Computed values

r2SCAN gives Al₆Ni₅O₁₄ (P1̄, no. 2) a bulk modulus of 202 GPa.
r2SCAN gives N₄PtSc₆ (I4/mmm, no. 139) a bulk modulus of 168 GPa.
r2SCAN predicts that NaNbO₂ (P6₃/mmc, no. 194) has a bulk modulus of 163 GPa.
r2SCAN+rVV10 gives As₆Cd₃MgSb₂ (P1, no. 1) a bulk modulus of 42 GPa.
r2SCAN predicts that CGaSc₃ (Pm3̄m, no. 221) has a bulk modulus of 108 GPa.
r2SCAN predicts that In₃Ir₄Sb₃Te₆ (R3, no. 146) has a bulk modulus of 90 GPa.
PBEsol predicts that Hf₂MoOZr (P4/mmm, no. 123) has a bulk modulus of 175 GPa.
r2SCAN predicts that Re₂TiV (Fm3̄m, no. 225) has a bulk modulus of 273 GPa.
r2SCAN+rVV10 predicts that Cs₄Pd (I4/mmm, no. 139) has a bulk modulus of 3 GPa.
r2SCAN predicts that Cu₃GaTe₄ (Pmn2₁, no. 31) has a bulk modulus of 58 GPa.
r2SCAN predicts that N₄Ti₄Zr (I4/m, no. 87) has a bulk modulus of 242 GPa.
r2SCAN gives GaAl3N4 (Pmn21) a bulk modulus of 207 GPa.
PBEsol gives Ge₂Te₃ (R3̄m, no. 166) a bulk modulus of 52 GPa.
r2SCAN gives La5NdAl6O18 (P321) a bulk modulus of 202 GPa.
r2SCAN+rVV10 predicts that ScZrSb (I4/mmm) has a bulk modulus of 88 GPa.
r2SCAN+rVV10 gives ordered RuSe₁.₅S₀.₅ (R3̄, no. 148) a bulk modulus of 161 GPa.
r2SCAN predicts that AsCdCl₂GeInSe (P3̄m1, no. 164) has a bulk modulus of 18 GPa.
r2SCAN predicts that N₄Sc₄Ti (I4/m, no. 87) has a bulk modulus of 177 GPa.
r2SCAN+rVV10 predicts that Al₂CsCuTe₄ (Ama2, no. 40) has a bulk modulus of 20 GPa.
r2SCAN gives AlBGeO₆Sr (P2₁/c, no. 14) a bulk modulus of 164 GPa.
r2SCAN+rVV10 gives ordered Sn₀.₂Ge₀.₈Te (R3m, no. 160) a bulk modulus of 37 GPa.
r2SCAN predicts that PdPtSe₂ (P4₂/m, no. 84) has a bulk modulus of 118 GPa.
r2SCAN predicts that TaWN2 (P-6m2) has a bulk modulus of 379 GPa.
r2SCAN predicts that Ge₂Tc₅W₂ (Cmcm, no. 63) has a bulk modulus of 273 GPa.